Compound	Symmetry	System	Functional	Remark	Result
β-Nb2N	P-31m	-	rMS-RPBEl	-	density of states within about 0.2 eV of the Fermi level 0.383 states/eV per atom
Mo2VRh	#123	-	HSE12	-	density of states within about 0.2 eV of the Fermi level 0.668 states/eV per atom; mean Fermi velocity 4.257 10⁵ m/s
NiV	Pm-3m	on the lattice of MoV	HSE	-	density of states within about 0.2 eV of the Fermi level 0.428 states/eV per atom; spin polarisation near the Fermi level 99.28 %; largest spin moment on one atom 1.875 μB
Ta4W	#166	-	GGA-PBEsol	-	density of states within about 0.2 eV of the Fermi level 1.071 states/eV per atom
Nb3Co	Fm-3m	-	r²SCAN	-	density of states within about 0.2 eV of the Fermi level 0.757 states/eV per atom; mean Fermi velocity 3.037 10⁵ m/s
ZrNbV2Ge2	#99	-	TM	doubtful: the cell isn't fully relaxed	density of states within about 0.2 eV of the Fermi level 0.431 states/eV per atom
La2PdCuAl4	#38	-	GGA-PBEsol	-	density of states within about 0.2 eV of the Fermi level 0.436 states/eV per atom; shear modulus (Hill average) 38.22 GPa; Young's modulus (Hill average) 98.84 GPa; Poisson's ratio (Hill average) 0.293; longitudinal speed of sound in a polycrystal 4.803 km/s; transverse speed of sound in a polycrystal 2.599 km/s
LaPd2Ga	#194	-	GGA-PBEsol	-	density of states within about 0.2 eV of the Fermi level 0.505 states/eV per atom; shear modulus (Hill average) 34.30 GPa; Young's modulus (Hill average) 92.13 GPa; elastic constant C11 166.1 GPa; elastic constant C12 90.23 GPa; elastic constant C13 67.13 GPa
PtCuPSe2	Cmc21	on the lattice of PtCuPS2	GGA-PBEsol	-	density of states within about 0.2 eV of the Fermi level 0.073 states/eV per atom
Ca4GaSn	#123	-	GGA-PBEsol	-	density of states within about 0.2 eV of the Fermi level 1.028 states/eV per atom; shear modulus (Hill average) 13.23 GPa; Young's modulus (Hill average) 34.60 GPa; elastic constant C11 44.46 GPa; elastic constant C12 27.86 GPa; elastic constant C13 17.56 GPa
Pd2In3	#164	under uniaxial strain of +2% in the [11-20] direction, other dimensions fixed	GGA-PBEsol	-	density of states within about 0.2 eV of the Fermi level 0.306 states/eV per atom; energy relative to the unstrained cell 3.506 meV/atom; uniaxial stress, positive in tension 2.747 GPa
ZrTiPt	P4/nmm	-	HSE	-	density of states within about 0.2 eV of the Fermi level 0.428 states/eV per atom; shear modulus (Hill average) 60.46 GPa; Young's modulus (Hill average) 160.9 GPa; elastic constant C11 250.2 GPa; elastic constant C12 106.6 GPa; elastic constant C13 139.3 GPa
Zr4CuZn	#123	lattice fixed to that of Ti4CuZn	r2SCAN+SOC	-	density of states within about 0.2 eV of the Fermi level 0.752 states/eV per atom
Ga2AlBSb4	#156	(0001) biaxial strain, ε = +1%	HSE	-	density of states within about 0.2 eV of the Fermi level 0.026 states/eV per atom; energy relative to the unstrained cell 2.167 meV/atom; mean in-plane stress, positive in tension 1.311 GPa
YNiAs	#187	-	BEEF-vdW	-	density of states within about 0.2 eV of the Fermi level 0.508 states/eV per atom; mean Fermi velocity 4.010 10⁵ m/s
CaNi3	#166	-	OFR2	-	density of states within about 0.2 eV of the Fermi level 0.952 states/eV per atom; mean Fermi velocity 2.835 10⁵ m/s
In2Ga3P2Sb3	#160	lattice fixed to that of In2Ga3P2As3	TM	-	density of states within about 0.2 eV of the Fermi level 0.084 states/eV per atom
LuRu2	#227	-	WC	-	density of states within about 0.2 eV of the Fermi level 1.134 states/eV per atom
IrPtAl2	#67	-	GGA-PBEsol	-	density of states within about 0.2 eV of the Fermi level 0.451 states/eV per atom; shear modulus (Hill average) 85.13 GPa; Young's modulus (Hill average) 225.3 GPa; Poisson's ratio (Hill average) 0.324; longitudinal speed of sound in a polycrystal 5.021 km/s; transverse speed of sound in a polycrystal 2.564 km/s
AuIn2	I4/mcm	-	TM	-	density of states within about 0.2 eV of the Fermi level 0.368 states/eV per atom
Cu2InGa	#123	lattice fixed to that of Ir2InGa	LDA	-	density of states within about 0.2 eV of the Fermi level 0.352 states/eV per atom; mean Fermi velocity 10.12 10⁵ m/s
MgYAlGe2	#156	-	MS-B86bl	-	density of states within about 0.2 eV of the Fermi level 0.154 states/eV per atom
GaGeBi	R-3m	-	r2SCAN+SOC	-	density of states within about 0.2 eV of the Fermi level 0.141 states/eV per atom
Al3SbTe2	#71	-	r²SCAN	-	density of states within about 0.2 eV of the Fermi level 0.273 states/eV per atom